First-principles data

crystal  symmetry  system  method  remark  result
Na$_{2}$AgPO$_{4}$  I$\bar{4}$2m, No. 121  -  DFT (PBEsol)  -  bulk elastic modulus 66 GPa
Ti$_{2}$RuCu  P4/mmm, No. 123  -  GAM  -  density of electronic states g(E) within roughly 0.2 eV on either side of the Fermi level 1.017 states/eV per atom; mean Fermi speed 2.811 10⁵ m/s
Ti$_{4}$Ga$_{3}$Si$_{5}$  Cm, No. 8  -  r2SCAN meta-GGA  -  ρ 5.050 g/cm³; average nearest-neighbor distance ⟨d$_{NN}$⟩ 2.538 Å; lattice parameter a 7.202 Å; lattice parameter b 7.283 Å; unit-cell parameter c 7.022 Å; angle between the a and c axes of the conventional cell 104.9 degrees
Zn$_{2}$SeTe  P$\bar{4}$m2, No. 115  uniaxially strained by +1% along [001]  r2SCAN meta-GGA  -  cell volume per atom 25.6 Å³/atom
Ti3RhZn2  P4mm  -  r2SCAN meta-GGA  -  heat of formation -0.42 eV atom⁻¹
HfIr  P4/mmm  -  HSE06 hybrid DFT  -  lowest Γ-point phonon frequency excluding acoustic modes (imaginary reported as negative) 125.0 cm⁻¹
IrNiCuAl$_{3}$  P4mm, No. 99  -  HSE06 hybrid DFT  -  theoretical band-gap energy 0.00 eV
In3BP3Sb  P3m1  -  r2SCAN meta-GGA  -  heat of formation 0.12 eV atom⁻¹
InGa3P2As2  P3m1  at 2 GPa  r2SCAN meta-GGA  -  theoretical band-gap energy 1.09 eV
Li5AgIn2Al4Se12  I-4  -  HSE06 hybrid DFT  -  cell volume per atom 24.5 Å³/atom
NbNiCuAl  F$\bar{4}$3m, No. 216  -  DFT-LDA  -  bulk elastic modulus 198 GPa
LiFeO$_{2}$  C2/m, No. 12  -  DFT (PBEsol)  doubtful  cell volume per atom 8.0 Å³/atom
BaLuO$_{6}$Br  P312, No. 149  at 9 gigapascals  DFT (PBEsol)  -  lowest Γ-point phonon frequency excluding acoustic modes (imaginary reported as negative) -88.87 cm⁻¹
Nb$_{2}$Ti$_{2}$CN$_{2}$  Imm2, No. 44  -  PET-MAD-S 1.6 (machine-learned potential)  -  heat of formation -1.29 eV atom⁻¹
AlTlBi$_{2}$  I$\bar{4}$2d, No. 122  -  HSE06 hybrid DFT  -  cell volume per atom 36.1 Å³/atom
CsY$_{2}$TlSe$_{4}$  P$\bar{6}$m2, No. 187  uniaxially strained by +1% along [0001]  DFT (PBEsol)  -  E$_{strain}$ 0.579 meV per atom; uniaxial stress σ (positive in tension) 0.634 GPa